Computed values

Si (silicon) (Fd3̄m), undissociated screw dislocation with interstitial V at its core,, Burgers vector 1/2⟨110⟩, line along ⟨110⟩, core structure: glide set, reconstructed with a double period, one defect per 15.4 Å of line by HSE06 on r²SCAN geometries (remark: the same calculation in r2SCAN missed its lab check; the clean core has a lower form, which was corrected for) => binding energy to the dislocation (positive if they attract, charge +1) 0.49 eV, binding energy to the dislocation (positive if they attract, charge 0) 0.81 eV